DFT results

[r2SCAN+rVV10] Tl3AsTe3 (P2_13): formation energy = -0.23 eV per atom
[DFT-HSE06] InAlS3 (P6_1): calculated band gap = 3.47 eV
[DFT-r2SCAN] Mg2CrN3 (P-1): shear modulus = 102 GPa, Young's modulus = 249 GPa
[rev-vdW-DF2] NbMoSe (P4/nmm): density = 8.10 g/cm³, energy above competing phases = 147 meV/atom, states at Fermi level = 0.69 per eV per atom
[DFT-HSE06] CaBi2O6 (P-31m): calculated least direct gap = 3.09 eV, calculated band gap with spin-orbit coupling = 2.86 eV, density = 6.96 g/cm³
[DFT-r2SCAN] calcium metaplumbate (R3c) (remark: no self-trapped carrier was found): electron self-trapping energy = 0.00 eV
[DFT-r2SCAN] Cr2GeO5 (C2/c), (001) surface: surface energy = 1.81 J/m²
[DFT-r2SCAN] LiMgAlTeO6 (R3): magnetic moment = 0.00 μB per atom
[DFT-HSE06] InGaTe3 (Cc): calculated band gap = 1.35 eV
[DFT-r2SCAN] LiCuAlBS4 (Pc): volume = 16.7 Å³ per atom
[DFT-HSE06] NiAlIO6 (P42nm): calculated least direct gap = 3.20 eV, calculated band gap with spin-orbit coupling = 3.18 eV
[r2SCAN+rVV10] K3Y4Te8 (R-3m), (0001) surface: surface energy = 0.17 J/m²
[DFT-r2SCAN] LaScZr2S6 (C2/m): formation energy = -2.07 eV per atom
[DFT-r2SCAN] Hf3O (R-3c): magnetic moment = 0.00 μB per atom
[DFT-r2SCAN] Rb13K4CuC18O18N18(001) slab (C2): surface energy = 0.27 J/m²
[HSEsol] alpha-lithium oxide: magnetic moment = 0.00 μB per atom